DFT results

crystal	symmetry	theory	remark	hole mass (harmonic mean over directions) [m_e]
Cs2CaICl3	Immm, no. 71	PBEsol	doubtful	1.705